DFT results

MnInO(AsO4) (space group P-1) was studied in r2SCAN+U+rVV10, where its volume per atom equals 12.6 Å³/atom.
Within r2SCAN+rVV10, Mg3(PO4)2·8H2O (space group C2/c) is found to have a total magnetic moment per atom of 0.00 μB/atom.